First-principles data

zinc-blende InAs (F-43m), neutral As interstitial, 32-atom cell / DFT (PBEsol) / maximum host-atom displacement 1.381 angstrom
In3GaSe3S (P3m1), neutral H interstitial, 32-atom cell / PBE+D3(BJ) / maximum host-atom displacement 0.667 angstrom